First-principles data

- Ru (P63/mmc), Mn-Mn pair (Mn on Ru's site), 96-site supercell, 2.67 Å apart, on lattice sites 2.65 Å apart, sharing 4 host neighbours, antiparallel moments: DFT-r2SCAN (remark: this method missed its lab check on indium's pairs in Cu and Ag; the functionals find different magnetic states; this functional magnetizes the host in some of these cells, perhaps spuriously) binding energy E_b (positive values indicate an attractive interaction) 0.097 eV
- Mo (Im-3m), Ru-O pair (Ru on Mo's site and interstitial O), 108-site supercell, 1.96 Å apart, sharing no host neighbours, O beside 4 Mo: DFT-r2SCAN (remark: not checked against measurements; the interaction reaches far, so further shells and periodic images may matter) binding energy E_b (positive values indicate an attractive interaction) 0.156 eV